When fcc Rh is calculated with vdW-DF-cx, the elastic constant C$_{33}$ is 460 GPa, the elastic constant C$_{44}$ is 207 GPa and the elastic constant C$_{66}$ is 207 GPa. When Rh (Fm-3m) is measured, the C44 is 184 GPa (fcc, 300 K). When CaTiSiO$_5$ (C2/c, no. 15) is calculated with HSE06+D3, the elastic constant C$_{33}$ is 269 GPa, the elastic constant C$_{44}$ is 53.7 GPa and the elastic constant C$_{66}$ is 72.4 GPa.